crystal, case, theory, remark, result
"InN:Ge (P63mc, [Ge] = 2.0×10²¹ cm⁻³, 6.25% of In sites)", "periodic dopants in charge state q = 0, undoped lattice parameters from r2SCAN, w/o SOC", HSE06 on r²SCAN geometries, not checked against measurements, Fermi level above the conduction band edge 2.166 eV
P-4m2 phase of GaAlAs2 with tellurium substituted for 3.12% of its arsenic atoms (6.8×10²⁰ dopants per cm³), "ordered alloy supercell, periodic charge-neutral doping, pristine r2SCAN lattice constants, SOC not included", LAK on r²SCAN geometries, not checked against measurements; the sampled k-points may miss some valleys, Fermi level above the conduction band edge (undoped host with as many electrons in jellium) 0.388 eV
"MgZnO2 (space group 26, Pmc2₁) with an W concentration of 6.6×10²⁰ cm⁻³ on Mg sites (3.12% of them)", "ordered alloy, charge-neutral dopants repeated periodically, cell at the pristine-host r2SCAN lattice, dopant site symmetry m (Cs), spin-orbit omitted", LAK on r²SCAN geometries, "not checked against measurements; another form is close in energy, and other methods may prefer it", Fermi level above the conduction band edge (undoped host with as many electrons in jellium) 0.741 eV
BAs (F-43m) with Te on 6.25% of the As sites (2.3×10²¹ cm⁻³), "periodic array of neutral dopants, at the undoped r2SCAN lattice, no spin-orbit coupling", LAK on r²SCAN geometries, not checked against measurements, Fermi level above the conduction band edge (undoped host with as many electrons in rigid bands) 0.436 eV; density of states at the Fermi level (undoped host with as many electrons in rigid bands) 9.3e+21 per eV per cm³
sulfur-doped GaAlAs2 (P-4m2) with [S_As] = 1.4×10²¹ cm⁻³ (6.25% of that sublattice), "ordered alloy supercell, periodic charge-neutral doping, pristine r2SCAN lattice constants, SOC not included", HSE06 on r²SCAN geometries, not checked against measurements, Fermi level above the conduction band edge (undoped host with as many electrons in rigid bands) 0.515 eV; density of states at the Fermi level (undoped host with as many electrons in rigid bands) 7e+21 per eV per cm³
BP (F-43m) at 3.12% Si occupancy of the B site (1.3×10²¹ Si atoms per cm³), "periodic dopants in charge state q = 0, undoped lattice parameters from r2SCAN, w/o SOC", DFT-r2SCAN, not checked against measurements, Fermi level above the conduction band edge (undoped host with as many electrons in jellium) 0.305 eV
ZnTe (F-43m) with Br on 1.56% of the Te sites (2.8×10²⁰ cm⁻³), "periodic array of neutral dopants, at the undoped r2SCAN+rVV10 lattice, no spin-orbit coupling", LAK on r²SCAN geometries, not checked against measurements; the sampled k-points may miss some valleys, Fermi level above the conduction band edge (undoped host with as many electrons in jellium) 0.395 eV
BAs (space group F-43m) doped with 5.7×10²⁰ cm⁻³ Ge occupying 1.56% of the B sublattice, "periodic dopants in charge state q = 0, undoped lattice parameters from r2SCAN, w/o SOC", LAK on r²SCAN geometries, not checked against measurements, Fermi level above the conduction band edge (undoped host with as many electrons in rigid bands) 0.193 eV; density of states at the Fermi level (undoped host with as many electrons in rigid bands) 4.7e+21 per eV per cm³
BAs (F-43m) with Ge on 3.12% of the B sites (1.1×10²¹ cm⁻³), "periodic array of neutral dopants, at the undoped r2SCAN lattice, no spin-orbit coupling", HSE06 on r²SCAN geometries, not checked against measurements, Fermi level above the conduction band edge 0.284 eV
InGaZnO4 (R3m) with Y on 6.25% of the Zn sites (7.7×10²⁰ cm⁻³), "crystal with Ga and Zn in separate layers, periodic array of neutral dopants, at the undoped r2SCAN lattice, no spin-orbit coupling", DFT-r2SCAN, not checked against measurements, Fermi level above the conduction band edge (undoped host with as many electrons in rigid bands) 1.000 eV; density of states at the Fermi level (undoped host with as many electrons in rigid bands) 1.5e+21 per eV per cm³
γ-InSe (R3m) with Cl on 3.12% of the Se sites (5.3×10²⁰ cm⁻³), "bulk layered crystal, periodic array of neutral dopants, site beside 3 In (in its layer's upper half, along z), at the undoped r2SCAN+rVV10 lattice, no spin-orbit coupling", TASK on r²SCAN+rVV10 geometries, not checked against measurements; the sampled k-points may miss some valleys, Fermi level above the conduction band edge (undoped host with as many electrons in jellium) 0.687 eV
P-4m2 phase of GaAlAs2 with selenium substituted for 1.56% of its arsenic atoms (3.4×10²⁰ dopants per cm³), "ordered alloy supercell, periodic charge-neutral doping, pristine r2SCAN lattice constants, SOC not included", TASK on r²SCAN geometries, not checked against measurements; the sampled k-points may miss some valleys, Fermi level above the conduction band edge (undoped host with as many electrons in jellium) 0.367 eV
InSb (space group F-43m) doped with 9.0×10²⁰ cm⁻³ Sn occupying 6.25% of the In sublattice, "periodically repeated neutral impurity, at the pure host's r2SCAN+rVV10 lattice constants, SOC not included", HSE06 on r²SCAN geometries, not checked against measurements; the sampled k-points may miss some valleys, Fermi level above the conduction band edge (undoped host with as many electrons in jellium) 1.131 eV
"MgZnO2, Pmc2₁ phase, with 6.25% of O replaced by Cl (2.6 × 10^21 cm^-3)", "ordered alloy, periodic array of neutral dopants, site beside 2 Mg and 2 Zn, at the undoped r2SCAN lattice, site symmetry m, no spin-orbit coupling", HSE06 on r²SCAN geometries, "not checked against measurements; another form is close in energy, and other methods may prefer it", Fermi level above the conduction band edge 1.657 eV
"S_P-doped InAlP2 (P-4m2) at 1.56% site fraction, 3.4×10²⁰ S/cm³", "ordered alloy supercell, periodic charge-neutral doping, pristine r2SCAN lattice constants, SOC not included", LAK on r²SCAN geometries, not checked against measurements; the sampled k-points may miss some valleys, Fermi level above the conduction band edge (undoped host with as many electrons in jellium) 0.171 eV
Zn2SnO4 (P4122) doped with Sb on 6.25% of the Sn sites (7.7×10²⁰ cm⁻³), "periodic dopants in charge state q = 0, undoped lattice parameters from r2SCAN, w/o SOC", DFT-r2SCAN, not checked against measurements, Fermi level above the conduction band edge 0.957 eV